Computed values

A pair made of an oxygen vacancy and barium incorporated on the hafnium sublattice (VO–BaHf) in monoclinic HfO₂ [P2₁/c] (q = -2, 3-fold coordinated O site, host O–Hf bond lengths 2.04–2.14 Å) was studied in r²SCAN (remark: such values missed their lab check), where its initial-state O 1s core-level binding energy shift relative to the pristine crystal for an atom 2.5 Å from the defect center equals -0.97 eV, its O 1s binding energy shift from the defect-free crystal in the initial-state approximation, for one atom 2.7 Å from the defect centre (lower value of 2 site types at this distance) equals -1.08 eV, its initial-state ΔEB(O 1s) w.r.t. perfect crystal (one atom at r = 2.7 Å from defect center, higher-valued of 2 site types at this r) equals -0.12 eV, its O 1s binding energy shift from the defect-free crystal in the initial-state approximation, for one atom 2.8 Å from the defect centre (lower value of 2 site types at this distance) equals -0.80 eV, its initial-state ΔEB(O 1s) w.r.t. perfect crystal (one atom at r = 2.8 Å from defect center, higher-valued of 2 site types at this r) equals -0.70 eV and its initial-state O 1s core-level binding energy shift relative to the pristine crystal for an atom 2.9 Å from the defect center equals -0.22 eV.